Calculated properties

At the r²SCAN level, Li_i in monoclinic Pt3Si (space group C2/m, no. 12) (remark: with the framework broken) shows a binding energy for single-Li insertion of -0.92 eV.